conversion of one adsorbed N2H4 to 2 adsorbed NH2 species on the molybdenum (110) surface precovered by N(CH3)2 at an areal density of 2.7 per nm², slab area 1.12 × 10⁻¹⁴ cm² per cell / harmonic transition-state theory on optB88-vdW//rev-vdW-DF2 (remark: the same calculation in rev-vdW-DF2 missed its lab check on clean surfaces' barriers; any barrier to entering the layer is left out) / log10 of the reactive uptake coefficient at 300 °C, excluding site blocking by the layer 0.0
hexagonal ZnO (space group P63mc), Na replacing Zn at an edge-type threading dislocation with an a-type Burgers vector, Burgers vector 1/3⟨11-20⟩, line along [0001], glide plane (1-100), core structure: 8 ring, one defect per 10.4 Å of line / r²SCAN (remark: this method missed its lab check in Si) / dislocation binding energy for a Fermi level 0.18 eV above the valence band maximum, positive if attractive 1.06 eV / dislocation binding energy for a Fermi level 1.19 eV above the valence band maximum, positive if attractive 0.90 eV
4H-SiC, vanadium substituting for Si, 4H polytype, charge 0, spin 1/2, on the quasi-cubic site of Si, about Cs symmetry, nucleus: Si with 4 C at 1.87 to 1.90 Å, 3.13 Å from the atom with the most spin, mean of 4 alike / HSE06 (remark: the isotropic part lacks core polarization) / ²⁹Si isotropic hyperfine coupling constant -23.2 MHz / silicon-29 dipolar hyperfine coupling constant (A∥ − A_iso)/2 -1.60 MHz
cubic GaP, Os substituting for Ga, charge 0, spin 1/2, about C3v symmetry, nucleus: P with 1 Os at 2.30 Å and 3 Ga at 2.37 Å, 2.3 Å from the atom with the most spin / DD-PBE0 on HSE06 geometries (remark: the isotropic part lacks core polarization) / A_iso(³¹P) 88.2 MHz / b(³¹P) (A∥ = a + 2b) 30.0 MHz
substitutional I at a lattice site 3.4 Å below the ferromagnetic Ni(100) surface / RPBE on rescaled rev-vdW-DF2 geometries (remark: the same calculation in rev-vdW-DF2 missed its lab check on pure metals) / E_sub (I from HI(g) − ½ H2(g), Ni to FM bulk Ni) 2.68 eV / seg. energy (ref. like site at depth 5.2 Å, negative favors this site) 0.01 eV
gaseous ReO3H, name: hydridotrioxorhenium / binary-encounter-Bethe (BEB) theory on G0W0 levels//ωB97X-D3(BJ) (remark: not checked against measurements) / total electron ionization cross section at 200 eV 7.80 Å² / total electron ionization cross section at 500 eV 4.90 Å² / total electron ionization cross section at 1000 eV 3.06 Å²
HfZrO4 (space group Pc), C on O's site next to Ga on Hf's site, polar orthorhombic phase, Hf and Zr in alternate (001) planes, charge -3, on the O site with 2 Hf at 2.12 to 2.24 Å and 2 Zr at 2.15 to 2.26 Å, atom: C with 1 Ga at 1.94 Å, 2 Zr at 2.15 to 2.19 Å and 1 Hf at 2.18 Å, part of the defect / PBEsol ΔSCF on r²SCAN geometries (remark: such values missed their lab check) / C 1s binding energy minus that of carbon substituting for oxygen in charge state -2 0.24 eV
amorphous SiO2 after drying, with 1.4 free OH/nm² and exposed, strained Si centers, C atom (bonded to 3 C and Ru; one of 3 alike) of intact adsorbed (2,4-dimethylpentadienyl)(ethylcyclopentadienyl)ruthenium, surface coverage 0.69 nm⁻² / PBEsol ΔSCF on r²SCAN+rVV10 geometries (remark: not checked against measurements; one small patch, and a learned potential made the glass; the surface is metastable, as it has a lower form) / core-level C 1s binding-energy shift (relative to C bonded to 3 C and Ru in gaseous Ru(EtCp)(dmpd), a mean over 3 such atoms) 1.68 eV
gas-phase oxidative addition NbHCp2 + N2H4 → NbH(NH2)2Cp2 / PW6B95-D3(BJ)//ωB97X-D3(BJ) (remark: the same calculation in ωB97M-V missed its lab check on transition metals' reaction enthalpies) / enthalpy of reaction at 298 K -196.3 kJ mol⁻¹
otherwise H-saturated Ge(110), reaction I* + H* → HI(g) (recombinative desorption) at two bonded surface atoms (Ge-I and Sn-H), slab model with a 1.36 nm² lateral cell / HSE06-D3(BJ)//r²SCAN+rVV10 with a ωB97M-V cluster correction (remark: not checked against measurements) / reaction energy to the separated products 2.12 eV / ΔE_rxn (adsorbed products, before desorption) 1.63 eV / ΔE_des of the gaseous product 0.50 eV
GaN(0001) with 75 % Cl coverage relative to top-layer Ga, etch step *GaCl2 + *N + HF(g) + H2O(g) → *GaCl2-F + *N-H + H2O(g), where F is shared with Ga (HF splitting its H-F bond over GaCl2 and N, with H2O as the proton's relay), periodic surface cell, 1.05 nm² in area / ωB97M-V//r²SCAN+rVV10 (remark: not checked against measurements; other bonds change too; the polar slab has an unscreened field; the product isn't quite the equation's) / energy change of reaction, separated reactants to products after desorption 0.45 eV / ΔE from separated reactants to adsorbed products, prior to desorption -0.53 eV / energy change on desorption of the gaseous product 0.98 eV
a-In2O3, reaction In-O + NH3 → In-NH2 + H-O of one molecule with one In-O bond, lowest among the bonds of this kind examined / r²SCAN+rVV10 (remark: this method missed its lab check on reaction energies; a learned potential made the glass; the search is unsure in glasses with a metal) / reaction energy relative to the gas-phase molecule and the pristine glass (negative = exothermic) 0.11 eV